First-principles data

compound & symmetry & system & functional & remark & result \\
\hline
NiRh$_{4}$Al$_{3}$(001) & #123 & NiAl-terminated, with 2 Rh beneath & r2SCAN & - & WF 3.9 eV \\
beta-gallium oxide & - & Ca$_{Ga}$ defect & r2SCAN & - & (+/0) defect level above the top of the valence band -0.67 eV; (0/−) defect level above the top of the valence band 0.20 eV \\
Cu₂HgSnTe₄ & #121 & magnesium at the copper position, in the growth that favours it most & r²SCAN+rVV10 with HSE06 band edges & further charges may be stable & ΔE$_{f}$(q = +1) with the Fermi energy at the VBM 0.20 eV; ΔE$_{f}$(q = 0) with the Fermi energy at the VBM 0.58 eV \\
CsRb$_{2}$SiF$_{7}$ & #127 & Va$_{Rb}^{0}$ defect, μ_Rb at the Rb-rich limit & r2SCAN & - & formation energy 5.5 eV \\
Sr$_{3}$CaHf$_{4}$O$_{12}$ & #6 & Li$_{Ca}$ defect & r²SCAN with HSE06 band edges & - & number of unpaired electrons in the +1 charge state 0.00; number of unpaired electrons in the 0 charge state 1; number of unpaired electrons in the -1 charge state 0.00 \\
Cu$_{4}$SiP$_{8}$ & #88 & C$_{P}$ defect, frac. coords [0.15, 0.48, 0.1], Wyckoff symbol 16f & r²SCAN with HSE06 band edges & - & (0/−) defect level above the top of the valence band 0.07 eV; (0/−) defect level below the bottom of the conduction band 1.85 eV \\
La$_{3}$MgAlS$_{7}$ & #173 & N$_{S}$ defect, 2b site (1/3, 2/3, 0.78) & r²SCAN with HSE06 band edges & further charges may be stable & zero-phonon line (ZPL) for electron capture at q = 0 2.97 eV; Franck–Condon relaxation energy on electron trapping by the 0 charge state 0.58 eV; average vibrational quantum for electron capture by a centre of charge 0 29 meV; lower bound on the electron–phonon coupling strength (Huang–Rhys S) for electron capture at defect charge 0 20.0; classical ΔE$_{b}$ for nonradiative electron capture at charge 0 2.45 eV; free-to-bound emission peak (radiative electron capture, initial q = 0) 2.38 eV \\
silver(II) fluorosulfate (AgS$_{2}$O$_{6}$F$_{2}$) & #14 & (100) face, O-terminated, with SOF beneath, from the bulk band edges & r2SCAN & - & conduction band minimum below the vacuum level 7.9 eV \\